Simulation summary

## CsInS2 (space group C2/c)
HSE06 results
net magnetic moment: 0.0 μB/atom

## Y5Ge4Se14 (space group C2/m)
r2SCAN results
net magnetic moment: 0.0 μB/atom

## vanadium monosulfide (space group Pmmn)
r2SCAN results
net magnetic moment: 0.0 μB/atom

## TiTaN2 (space group R3m)
r2SCAN results
net magnetic moment: 0.0 μB/atom

## SrIr2Si2 (space group I4/mmm)
r2SCAN results
net magnetic moment: 0.0 μB/atom

## VMn2C2 (space group Cmcm)
r2SCAN results
net magnetic moment: 0.0 μB/atom

## beta-Mn-type Mo3Re2C
PBEsol results
net magnetic moment: 0.0 μB/atom

## In6MoO12 (space group R-3)
r2SCAN results
net magnetic moment: 0.0 μB/atom

## hydrogen silsesquioxane (space group P321)
r²SCAN+D4 results
net magnetic moment: 0.0 μB/atom

## TeS (space group P3121)
r²SCAN+rVV10 results
net magnetic moment: 0.0 μB/atom

## CsMo35Sb14P28 (space group P-6)
r²SCAN+rVV10 results
net magnetic moment: 0.0 μB/atom

## LuCuS2 (space group P3m1)
r2SCAN results
net magnetic moment: 0.0 μB/atom

## Mn5Si2 (space group Ibam)
r2SCAN results
net magnetic moment: 0.1 μB/atom

## ordered ZnTe0.8Se0.2 (space group C2)
r2SCAN results
net magnetic moment: 0.0 μB/atom

## BiCuO2 (space group P2/c)
r²SCAN+U+rVV10 results
net magnetic moment: 0.0 μB/atom

## Ba4Mn2O7 (space group Cmce)
r2SCAN results
net magnetic moment: 0.0 μB/atom

## Zn3Se2S (space group Imm2)
r²SCAN+rVV10 results
net magnetic moment: 0.0 μB/atom

## Pd3Tl (space group P63/mmc)
r2SCAN results
net magnetic moment: 0.0 μB/atom

## LaHfN2 (space group R-3m)
r2SCAN results
net magnetic moment: 0.0 μB/atom

## MgGa2SnAs4 (space group I-42m)
r²SCAN+rVV10 results
net magnetic moment: 0.0 μB/atom

## NiRh3Al5O (space group P-4m2)
PBEsol results
remark: the magnetic order is undecided
net magnetic moment: 0.0 μB/atom

## Rb2HgCd2Te4 (space group I222)
r²SCAN+rVV10 results
net magnetic moment: 0.0 μB/atom

## Li2Co2Ga3 (space group I4/mmm)
PBEsol results
net magnetic moment: 0.0 μB/atom

## Cs2TiSi2Te6 (space group C2/m)
r²SCAN+rVV10 results
net magnetic moment: 0.0 μB/atom

## BaSe3S4 (space group P3)
PBEsol results
net magnetic moment: 0.0 μB/atom

## sodium niobate (space group Fddd)
HSE06 results
net magnetic moment: 0.0 μB/atom

## Bi3SbO8 (space group P-1)
r2SCAN results
net magnetic moment: 0.0 μB/atom

## CsZnPH4Br4 (space group P21/c)
r2SCAN results
net magnetic moment: 0.0 μB/atom

## alphaII-vanadyl phosphate
r²SCAN+D4 results
net magnetic moment: 0.0 μB/atom

## Li3Sb2(PO4)3 (space group P21/c)
r2SCAN results
net magnetic moment: 0.0 μB/atom

## GeH6C2P2O6 (space group P63)
r²SCAN+rVV10 results
net magnetic moment: 0.0 μB/atom

## RhIrO4 (space group Cmmm)
r2SCAN results
net magnetic moment: 0.0 μB/atom